Simulation summary

Tl2MgCl2F2 (I4/mmm, tetragonal)
functional: DD-r2SCANH with spin-orbit coupling
calculated band gap Eg: 4.76 eV

LaBr3(ClO2)2 (C2/m, monoclinic)
functional: r2SCAN, on the structure from r2SCAN, of the electrons alone, at long wavelengths
refractive index from the r2SCAN meta-GGA: 2.025
birefringence calculated with r²SCAN: 0.505

Ag2WO4 (Pmn21)
functional: r2SCAN
heat of formation: -1.34 eV/atom
lab value: Ag2WO4 (phase not stated): formation enthalpy -221.2 kcal/mol (298 K)

BaCu (P63/mmc), compare: elements
functional: RPBE
RPBE band gap: 0.00 eV

2H beta-gallium monoselenide
functional: vdW-DF3-opt2
magnetic moment per atom: 0.00 μB per atom

cadmium metaniobate (P-3, trigonal)
functional: HSE06
high-frequency dielectric constant: 4.35
lowest Γ-point optical vibrational wavenumber: 123 cm-1
highest Γ-point phonon frequency including LO–TO splitting: 814 cm-1

mercury monobromide (P-3m1, trigonal)
functional: r2SCAN+rVV10
highest hole effective mass in any crystal direction: 5.05 m_0
density of states effective mass of holes mdh: 4.95 m_0
energy separation between the highest and second-highest valence bands at the VBM k-point: 0.62 eV
smallest energy separation to the next band among states near the valence band maximum: 0.41 eV
average in-plane hole effective mass: 5.05 m_0

TiCuGa2 (P4/mmm, tetragonal)
functional: a learned potential, quasi-harmonic to first order, on a structure that the potential relaxed and DFT didn't
direction-averaged linear CTE at 300 K (MLIP): 13.7 10⁻⁶/K
average coefficient of linear thermal expansion between 300 and 1000 K from a machine-learned interatomic potential: 14.3 10⁻⁶/K
thermodynamic Grüneisen parameter at 300 K computed with a machine-learned interatomic potential: 1.80
constant-volume temperature derivative of pressure at 300 K from a machine-learned force field: 4.85 MPa/K
linear thermal expansion coefficient along the a axis at 300 K from a machine-learning potential: 14.6 10⁻⁶/K
linear thermal expansivity parallel to b at T = 300 K (machine-learned force field): 14.6 10⁻⁶/K

CuBe (Cmcm, orthorhombic)
functional: isotropic Eliashberg theory in PBEsol
superconducting Tc within the isotropic approximation to Eliashberg theory: 0.0 K

La5Al (P-62m, hexagonal)
functional: r2SCAN
atomic volume: 32.7 A^3/atom

ThP2 (Pnma, orthorhombic)
functional: r2SCAN+rVV10
atomic volume: 21.8 A^3/atom

RbWO3 (Pm-3m)
functional: PBEsol
resistivity ρ at 300 K: 7.0 μΩ-cm